First-principles data

compound; theory; result
orthorhombic Ta3N5(110)/tetragonal ZrSiO4(110) interface; r²SCAN+rVV10 with HSE06 band edges; "valence band step from ZrSiO4 to Ta3N5 2.87 eV; conduction band step from ZrSiO4 to Ta3N5 -1.38 eV"
tetragonal Pt2Si(100) grown on orthorhombic BaCu4S3(011); r²SCAN+rVV10; "shortest film–substrate distance 2.39 Å; interface dipole potential 0.85 eV"